First-principles data

formula, space group, system, theory, remark, result
GaBN₂, "P3m1, trigonal", "neutral antisite B on the Ga sublattice (B_Ga), 36-atom supercell, referenced to the pure elements", LDA, doubtful: it includes the strain energy of another functional's geometry, energy of formation -1.53 eV
MnFe₂Co (110), "P4mm, tetragonal", 7.9 Å slab, PET-OMat-S (machine-learned potential), -, E_surf 2.43 J m-2
SnSi₂CGe₂, "P3m1, trigonal", "neutral antisite Sn on the Ge sublattice (Sn_Ge) (next to 4 Si), 24-atom supercell", HSE06, -, computed occupied-unoccupied gap 0.154 eV
ordered Ga₀.₅Al₀.₅N (110), "P4/mmm, tetragonal", 8.3 Å slab, HSE06@PBE, -, computed min. direct gap 2.835 eV
MgGeO3, Cm, -, PBEsol, -, mean bond length at the Mg site for 4-fold coordination 1.987 Å
C54 TiSi₂ (100), "Fddd, orthorhombic", 3.6 Å slab, PET-MAD-S 1.6 (machine-learned potential), -, E_surf 1.96 J m-2
ZrSiTe, P4/nmm, "(100) surface, 9.3 Å film", PET-OMAD-S (machine-learned potential), -, E_surf 1.47 J m-2
LiSbO₂, "P4mm, tetragonal", "free-standing 2D crystal, N = 3 layers", LDA, -, electron effective mass m* 0.37 mₑ